DFT results

Ag2AuSn (space group P3m1), +1.5% biaxial strain in the (0001) plane by DFT-PBEsol => calculated VBM–CBM gap 0.0 eV
MgZnO2 (space group Cm) by WC => calculated VBM–CBM gap 1.8 eV [measured: Mg0.5Zn0.5O (alloy): band gap = 4.5 eV (film)]